Computed values

Q: What does r2SCAN meta-GGA give for GaCdInO4 (R3m)?
A: The hole mass (harmonic mean over directions) is 1.438 m_e.

Task: estimate the SevenNet-0 (machine-learned potential) result for BaCaHf2O6 (Fm-3m).
Answer: shear modulus (Hill average) 97.26 GPa, Young's modulus (Hill average) 244.0 GPa, elastic constant C11 326.4 GPa, elastic constant C12 85.25 GPa, elastic constant C44 84.21 GPa and Poisson's ratio (Hill average) 0.255

Q: What does HSE06@PBE give for α-Al2O3 (R-3c)?
A: The computed band gap is 7.63 eV.
Measurements on it find a band gap of 9.0 eV (α (corundum), approximate value).

Q: What does PET-MAD-S 1.6 (machine-learned potential) give for TaAs (P-6m2)?
A: The energy of formation is -0.63 eV/atom.